Calculations on v_C⁰ (next to 2 Ta and 4 Ti) in ordered TiTa0.5Nb0.5C2 in Pmmm, #47 (vs. pure elements, 32 atoms/cell) with r²SCAN+SOC (remark: doubtful: it includes the strain energy of another functional's geometry) yield a defect formation energy of 0.96 eV.
With r2SCAN meta-GGA, we obtain for v_Zn⁰ (next to 3 Au, 4 Cu, 1 Ni and 6 Zn) in Zn4Cu2AuNi in R-3m, #166 (vs. pure elements, 32 atoms/cell) a defect formation energy of 1.02 eV.
With DFT (PBEsol), we obtain for v_Nb⁰ in NbSi in P2_13, #198 (supercell of 32 atoms, under silicon-rich conditions) a defect formation energy of 2.68 eV.
With MACE-MPA-0 (machine-learned potential), we obtain for a neutral Sb-on-In antisite (site 3 of 6) in In2AsSb in Pm (24-atom cell, from the pure elements) a defect formation energy of 1.06 eV.
With mBEEF, we obtain for a neutral Al vacancy (site 6 of 8) in IrRh2Al8 in P1 (33-atom cell, from the pure elements) (remark: doubtful: it includes the strain energy of another functional's geometry) a defect formation energy of 1.57 eV.
Calculations on N_i⁰ in GaMn4CuSe8 in I-4m2, #119 (vs. pure elements, 28 atoms/cell) with HSE06 hybrid DFT (remark: doubtful: it includes the strain energy of another functional's geometry) yield a defect formation energy of 3.53 eV.
With r2SCAN meta-GGA, we obtain for a neutral P vacancy in Ga2PAs in P21/m (32-atom cell, from the pure elements) a defect formation energy of 2.52 eV.
With vdW-DF3-opt1, we obtain for v_Sr⁰ in Au3SrGe in C2/m, #12 (vs. pure elements, 30 atoms/cell) (remark: doubtful: it includes the strain energy of another functional's geometry) a defect formation energy of 3.58 eV.
With r2SCAN meta-GGA, we obtain for v_Sr⁰ in SnSrS2F in P4/nmm, #129 (vs. pure elements, 40 atoms/cell) (remark: doubtful) a defect formation energy of 8.58 eV.
Calculations on v_W⁰ (site 1 of 2) in RhIr2W in Amm2, #38 (vs. pure elements, 32 atoms/cell) with vdW-DF-C09 (remark: doubtful: it includes the strain energy of another functional's geometry) yield a defect formation energy of 3.57 eV.
With SCAN, we obtain for Al_Ir⁰ in Al2IrO6 in P4_2/mnm, #136 (vs. pure elements, 36 atoms/cell) (remark: doubtful: it includes the strain energy of another functional's geometry) a defect formation energy of -3.45 eV.
With DFT (PBEsol), we obtain for v_Ge⁰ (site 1 of 2) in 4H-GeC in P6_3mc, #186 (supercell of 32 atoms, under carbon-rich conditions) a defect formation energy of 7.15 eV.
Calculations on S_Se⁰ in NaSeAsS in Cc, #9 (vs. pure elements, 32 atoms/cell) with DFT (PBEsol) yield a defect formation energy of -0.10 eV.
With HSE06+D3(BJ), we obtain for a neutral Ca interstitial in Ca3Cu2O4Br2 in I4/mmm (33-atom cell, from the pure elements) (remark: doubtful: it includes the strain energy of another functional's geometry) a defect formation energy of -1.16 eV.
Calculations on N_i⁰ in Ni3Sb in Pm-3n, #223 (supercell of 32 atoms, under nickel-rich conditions) with DFT (PBEsol) yield a defect formation energy of 1.32 eV.
With vdW-DF2, we obtain for a neutral Sb vacancy (site 2 of 5) in In3Al2Sb5 in Cm (30-atom cell, from the pure elements) (remark: doubtful: it includes the strain energy of another functional's geometry) a defect formation energy of 0.42 eV.
With r²SCAN+D3(BJ), we obtain for a neutral O vacancy in SrCu7O12 in Im-3 (40-atom cell, from the pure elements) a defect formation energy of 1.07 eV.
With SG4, we obtain for v_Ag⁰ (site 4 of 5) in Ag15Pt in P-6m2, #187 (supercell of 32 atoms, under platinum-rich conditions) (remark: doubtful: it includes the strain energy of another functional's geometry) a defect formation energy of 0.99 eV.
With PET-OMat-S (machine-learned potential), we obtain for v_Zn⁰ (next to 4 Te) in ordered Cd0.25Zn0.75S0.5Te0.5 in P3m1, #156 (vs. pure elements, 32 atoms/cell) a defect formation energy of 1.89 eV.
Calculations on a neutral Hf vacancy (site 1 of 2) in Hf2WIrO8 in Cmm2 (24-atom cell, from the pure elements) with AM05 (remark: doubtful: it includes the strain energy of another functional's geometry) yield a defect formation energy of 8.69 eV.
With DFT (PBEsol), we obtain for v_Nb⁰ in NbSiC2 in Pmn2_1, #31 (vs. pure elements, 32 atoms/cell) a defect formation energy of 2.95 eV.
Calculations on a neutral P vacancy (site 6 of 6) in Ga2B5P6Sb in R3m (42-atom cell, from the pure elements) with DFT (PBEsol) yield a defect formation energy of 1.19 eV.
With DFT (PBEsol), we obtain for v_H⁰ in CeC3O6H3 in R3m, #160 (vs. pure elements, 26 atoms/cell) a defect formation energy of 2.10 eV.
Calculations on Ca_i⁰ in Sn3GaPt4Ca2 in P-4m2, #115 (vs. pure elements, 30 atoms/cell) with HSE06 hybrid DFT (remark: doubtful: it includes the strain energy of another functional's geometry) yield a defect formation energy of 1.42 eV.
Calculations on v_Ag⁰ (site 2 of 5) in Al7Ag5 in Pm, #6 (supercell of 24 atoms, under aluminum-rich conditions) with HSE06 hybrid DFT (remark: doubtful: it includes the strain energy of another functional's geometry) yield a defect formation energy of 0.57 eV.
Calculations on Sn_Ag⁰ (12-fold site) in SnInAg5 in P4/mmm, #123 (vs. pure elements, 28 atoms/cell) with HSE06 hybrid DFT (remark: doubtful: it includes the strain energy of another functional's geometry) yield a defect formation energy of 0.57 eV.
With r2SCAN meta-GGA, we obtain for B_Sb⁰ in B4PAs2Sb in R3m, #160 (vs. pure elements, 32 atoms/cell) a defect formation energy of 1.01 eV.
Calculations on v_Sc⁰ (site 2 of 2) in ordered Sc0.375In0.375Ga0.25N in P2/m, #10 (vs. pure elements, 32 atoms/cell) with HSE06 hybrid DFT (remark: doubtful: it includes the strain energy of another functional's geometry) yield a defect formation energy of 9.41 eV.
With rMS-RPBEl, we obtain for Hg_Cd⁰ (site 1 of 2) in Zn3HgCd2Se6 in Cm, #8 (vs. pure elements, 36 atoms/cell) (remark: doubtful: it includes the strain energy of another functional's geometry) a defect formation energy of 0.82 eV.
Calculations on S_Te⁰ (site 4 of 4) in a sheet of Ga6Te4SeS (vs. pure elements, 60 atoms/cell) with DFT-LDA (remark: doubtful: it includes the strain energy of another functional's geometry) yield a defect formation energy of -0.70 eV.
Calculations on a neutral Bi vacancy (site 3 of 3) in Bi2S3 in P-1 (30-atom cell, S-rich) with r2SCAN meta-GGA yield a defect formation energy of 1.84 eV.
With HSE06 hybrid DFT, we obtain for a neutral O vacancy in LaIrSbO6 in P312 (27-atom cell, from the pure elements) (remark: doubtful: it includes the strain energy of another functional's geometry) a defect formation energy of 3.17 eV.